First-principles data

non-crystalline HfO2, reaction Hf-O + CH3OH → Hf-OCH3 + H-O of one molecule with one Hf-O bond, one reaction site selected for a low transition state, bond length 2.4 Å, 6 O on the attacked Hf, 4 Hf on the leaving O, angles to that bond at O of 88°, 122° and 132° by rev-vdW-DF2 on r2SCAN+rVV10 geometries (remark: not checked against measurements; a learned potential made the glass; other bonds change too; the search is unsure in glasses with a metal) => energy of the unreacted molecule adjacent to the bond vs. the isolated molecule and guest-free glass 0.12 eV
In(acac)3 adsorbed on bare β-Ga2O3(010), 0.49 intact molecules per nm² by r2SCAN+rVV10 (remark: partly dissociated, with a bond stretched by over 18%; the surface is metastable, as it has a lower form) => largest change in C-C bond length on adsorption 0.129 Å
clean Si(001)-2×1, strained by −3.0% in its plane, reaction N (adatom) + Si (top layer) → N (top layer) + Si (adatom) (an adatom's exchange into the top layer), 2.22 nm² cell by rev-vdW-DF2//r2SCAN+rVV10 (remark: not checked against measurements) => barrier height 0.78 eV, barrier for the reverse reaction 0.87 eV
baddeleyite (zirconium oxide), Ge substitutional on Zr, charge -1, spin 1/2, about C1 symmetry, nucleus: O with 1 Ge at 1.84 Å and 2 Zr at 2.10 to 2.17 Å, 1.84 Å from the atom with the most spin by PBEsol on HSE06 geometries (remark: this charge is never the stable one) => isotropic part of the ¹⁷O hyperfine tensor -56.6 MHz, axial component of the ¹⁷O hyperfine tensor, (A∥ − A_iso)/2 -12.0 MHz, quadrupolar coupling constant χ of oxygen-17 -4.43 MHz, ∫(ρ↑ − ρ↓) dV over the atom's Voronoi cell 0.077 electrons
amorphous InGaZnO4 of low density (5.53 g/cm³), Zn atom (bonded to 4 O; 3.38 Å from the defect) at an O vacancy holding one H (charge +1; as H on metal; the missing O was bonded to 2 In and 1 Zn; nearest metals In at 2.1 Å, In at 2.1 Å, Zn at 2.7 Å, Zn at 3.6 Å and Zn at 3.6 Å) by LAK on r2SCAN geometries (remark: such values missed their lab check; a learned potential made the glass) => ⁶⁷Zn quadrupole coupling constant (C_Q) -20.3 MHz
gas-phase dissociation Cu(nacnac)(PH3)⁺ → Cu(PH3) + nacnac⁺ (rearranged), nacnac: N,N'-dimethyl-2,4-pentanediiminato by ωB97M-V//ωB97X-D3(BJ) (remark: not checked against measurements) => ΔE_diss(0 K) 2.27 eV
gas-phase dissociative electron attachment e⁻ + StBu → tBu + S⁻, parent molecule: tert-butanethiyl radical by CCSD(T)//ωB97X-D3(BJ) (remark: not checked against measurements) => minimum energy thermochemically required for the reaction at 0 K 0.92 eV
reactant complex of the gas-phase protolysis Ir(C2H4)2Cp + HCl → Ir(C2H4)2Cl + CpH, calculated as a singlet by ωB97X-D3(BJ) => relative entropy at 298 K and 1 bar (vs. separated reactants) -130.6 J/(mol K), sum of Hirshfeld charges on the atoms of the first reactant 0.08 e
the gas-phase dissociative electron attachment e⁻ + Si2H5 → SiH2⁻ + SiH3 by ωB97M-V//ωB97X-D3(BJ) (remark: not checked against measurements) => minimum energy thermochemically required for the reaction at 0 K 1.33 eV
hafnon (hafnium orthosilicate), Hf-site vacancy, charge -1, spin 1/2, about C1 symmetry, nucleus: Hf with 8 O at 2.10 to 2.26 Å, 4.55 Å from the atom with the most spin by r2SCAN on HSE06 geometries (remark: this charge is never the stable one; the isotropic part lacks core polarization) => isotropic hyperfine coupling constant of ¹⁷⁷Hf -1.15 MHz, ¹⁷⁷Hf dipolar HFC A_dip (A∥ = A_iso + 2A_dip) 0.11 MHz
Si-N bond scission by aqueous H3PO4 in Si(NH2)2F-NHSiH3 (a model cluster for Si3N4), 4 additional explicit water molecules, 1 M etchant, associative mechanism by PBE0-D3(BJ)/SMD//B3LYP-D4 (remark: this method missed its lab check) => Gibbs free energy change for forming the third intermediate (adduct) from the isolated reactants at 25 °C -57.8 kJ mol⁻¹, G(INT4, adduct) − G(separated reactants) at 25 °C -62.1 kJ mol⁻¹, G_rel of the fifth TS (2 H transfers) at 25 °C, referenced to the free reactants -56.3 kJ mol⁻¹, relative Gibbs energy of intermediate 5 (adduct, 25 °C, separated reactants = 0) -89.7 kJ mol⁻¹, free energy of the sixth transition state (Si-N bond breaking) relative to the isolated reactants at 25 °C -51.6 kJ mol⁻¹, relative free energy of the product complex (PC) at 25 °C, with the sum of the isolated reactants set to zero -97.3 kJ mol⁻¹
gas-phase DI channel e⁻ + Re(O)H → 2e⁻ + ReO⁺ + H by B2GP-PLYP-D3(BJ)//ωB97X-D3(BJ) (remark: not checked against measurements; a ground state's spin is unsure) => minimum energy thermochemically required for the reaction at 0 K 12.02 eV
amorphous phase of In-Ga-Zn-O with 1:3:2 cation stoichiometry, In atom (bonded to 6 O at 2.09 to 2.41 Å), defect-free, melt-quenched sample 3 by r2SCAN with semicore states (remark: such values missed their lab check, which had only other elements; a learned potential made the glass; the sign means little, as η is near 1) => indium-115 quadrupolar coupling C_Q -99 MHz
amorphous phase of In-Ga-Zn-O with 5:1:3 cation stoichiometry, O atom (bonded to 2 In and 2 Zn; 2.77 Å from the defect) at an O vacancy holding one H (charge -1; as H on metal; the missing O was bonded to 3 In and 1 Zn; nearest metals In at 1.7 Å, Zn at 2.1 Å, In at 2.5 Å, In at 2.6 Å and In at 3.4 Å) by LAK on r2SCAN geometries (remark: such values missed their lab check; a learned potential made the glass; it may ionize in a larger cell; metals trap two of the electrons, and in HSE06 such forms are almost never as stable as charge +1) => ¹⁷O quadrupole coupling constant (C_Q) -3.39 MHz
CH3F adspecies on the Si-terminated (011) surface of IrSi (cell axes b < a < c) by optB88-vdW//rev-vdW-DF2 (remark: the same calculation in rev-vdW-DF2 missed its lab check on binding energies) => harmonic-oscillator adsorption free energy at 10 Pa, 200 °C 0.68 eV, harmonic-oscillator adsorption free energy at 10 Pa, 300 °C 0.89 eV, harmonic-oscillator adsorption free energy at 10 Pa, 400 °C 1.08 eV
wurtzite AlN (space group P63mc), Ru on Al's site, charge +1, no free-carrier scattering, averaged over directions by HSE06 (partly with r2SCAN force constants) + T-matrix and Boltzmann transport (remark: the same calculation in r2SCAN missed its lab check on dopants that give free carriers; the defect's scattering is probably a little low; from a small supercell, whose images affect the defect strongly) => n_defect for a 10% reduction in κL at 300 K 2.6e+18 per cm³, n_defect for a 50% reduction in κL at 300 K 5.2e+19 per cm³